MgPb2SnTeS3 in No. 6 by PET-OMat-S (machine-learned potential) => vt (polycrystal) 1.743 km s⁻¹, Debye temperature ΘD from the average sound velocity 192.6 K
rocksalt TaC in No. 225, biaxially strained by -1% in the (110) plane by DFT (r2SCAN) (remark: without LO-TO splitting) => ω_max(Γ) 574 cm-1
Y2WN4 in No. 70 by hybrid DFT (HSE06) => calculated electronic band gap 2.2 eV
Mg3HgIr2Cu6 in No. 160 by DFT (r2SCAN) => calculated electronic band gap 0.0 eV
HfTiV4 in No. 216 by hybrid DFT (HSE06) => heat of formation 0.1 eV/atom
RuPt2Al4 in No. 166, uniaxially strained by +2% along [0001] by DFT (PBEsol) => lowest zone-center optical phonon frequency (negative if imaginary) 93.48 cm-1
VNb5N6 in No. 155 by DFT (r2SCAN) => ρ 7.897 g/cc, mean NN distance 2.187 angstrom, a-axis length 5.062 angstrom, cell length c 17.04 angstrom, V-site bond length averaged over the 6 nearest neighbours 2.176 angstrom
BeCu2Cl4 in No. 121 by DFT (r2SCAN) => mean clamped-ion dielectric constant 3.478, mean long-wavelength refractive index 1.865, signed birefringence (nε − nω) -0.016
MgAu2Al in No. 194 by DFT (LDA) => electronic density of states near the Fermi level (within about 0.2 eV) 0.206 states/eV per atom
HgMg3S2Se2 in No. 25 by DFT (PBEsol) => heat of formation -1.0 eV/atom
TaCoNi in No. 74 by SevenNet-l3i5 (machine-learned potential) => Debye temperature ΘD from the average sound velocity 355.4 K
SrPdCd4 in P-6m2 by DFT (PBEsol) => stiffness matrix element C33 122.6 GPa, stiffness matrix element C44 26.08 GPa, isotropically averaged Drude plasma energy 5.873 eV, unscreened plasma energy in the basal plane 5.314 eV, bare c-axis plasma frequency ωp,c 6.856 eV, ρ × λ (directional average) 12.05 10⁻¹⁶ Ω m²
V5Pd in No. 65 by SevenNet-l3i5 (machine-learned potential) => lowest zone-center optical phonon frequency (negative if imaginary) -51.65 cm-1
ScWB2 in No. 38 by DFT (LDA) => average volume per atom 11 A^3/atom
BaPd2Si in No. 166 by DFT (PBEsol) => stiffness matrix element C13 43.92 GPa, stiffness matrix element C33 101.5 GPa, stiffness matrix element C44 13.71 GPa, isotropically averaged Drude plasma energy 5.703 eV, unscreened plasma energy in the basal plane 6.828 eV, ρ × λ (directional average) 11.56 10⁻¹⁶ Ω m²
SnRuGe in No. 216 by PET-OMat-S (machine-learned potential) => heat of formation 0.0 eV/atom